rearranged form of hydroxylated tetragonal SrTiO3(001), SrO-ended, with OH that bridge two Sr and lattice OH, after adsorbing 6.6 HCl per nm², removal of one surface atom as H2O(g), 1.21 nm² cell | HSE06//r2SCAN+rVV10 (remark: not checked against measurements; a rebuilt layer, which a real surface needn't reach; an upper bound) | removal energy (at the easiest site found, with any ligands taken from the surface) 0.91 eV